DFT results

formula & case & functional & remark & net p spin on the atom (in its PAW sphere) [electrons] \\
\hline
baddeleyite-type hafnia & aluminum atom occupying a hafnium lattice site paired with a lutetium atom occupying a hafnium lattice site, charge -1, spin 1/2, about C1 symmetry, nucleus: O with 1 Al at 1.89 Å, 1 Hf at 2.14 Å and 1 Lu at 2.57 Å, with the most spin & DFT-HSE06 & this charge is never the stable one & 0.470 \\
AlN (aluminum nitride) & magnesium atom occupying an aluminum lattice site paired with a titanium atom occupying an aluminum lattice site, charge -1, spin 1/2, about Cs symmetry, nucleus: N with 3 Al at 1.87 Å and 1 Ti at 2.09 Å, 2.09 Å from the atom with the most spin & DFT-HSE06 & - & 0.002 \\
GaN (gallium(III) nitride) & boron atom occupying a gallium lattice site paired with a manganese atom occupying a gallium lattice site, charge -1, spin 5/2, about C1 symmetry, nucleus: N with 3 Ga at 1.91 Å and 1 Mn at 2.08 Å, 2.08 Å from the atom with the most spin & DFT-HSE06 & - & 0.017 \\
monoclinic zirconium dioxide & silver atom occupying a zirconium lattice site, charge -2, spin 1/2, about C1 symmetry, nucleus: O with 2 Zr at 1.97 to 2.09 Å and 1 Ag at 2.08 Å, 2.08 Å from the atom with the most spin & DFT-HSE06 & - & 0.091 \\
MgO (magnesia) & lithium atom occupying a magnesium lattice site paired with a scandium atom occupying a magnesium lattice site, charge +1, spin 1/2, about Cs symmetry, nucleus: O with 5 Mg at 2.06 to 2.11 Å and 1 Li at 2.07 Å, 2.99 Å from the atom with the most spin, mean of 2 alike & DFT-HSE06 & HSE06, which gave the structure, may spread the hole too far & 0.050 \\